Calculations on the ligand transfer F* + Ga(CH3)3 → CH3* + GaF(CH3)2, which hands CH3 to a top Sc atom (originally bonded to 5 F) on ScF3(100) surface at its five-coordinated site (in-plane supercell area: 1.62 nm2) with r2SCAN+rVV10 yield a Bader charge of the reacting Sc at the TS of 2.21 e, a Bader charge of the reacting F at the TS of -0.77 e, a Bader charge of the reacting Ga at the TS of 1.57 e and a Bader charge of the reacting C at the TS of -0.56 e.